Computed values

GaAs(100)-(2×2), ending in As dimers with one H each, etch step *AsH + HI(g) → I (on 2 Ga) + *AsH-H (HI splitting its H-I bond), 1.28 nm² cell by r²SCAN+rVV10 -> As-H distance at the transition state (a bond that the reaction forms) 1.72 Å, I-H distance at the transition state (a bond that the reaction breaks) 2.00 Å, lower bound on the transition state's imaginary frequency 150 cm-1